AuTlS2 (Cmcm); WC; electron effective mass m*: 0.44 m0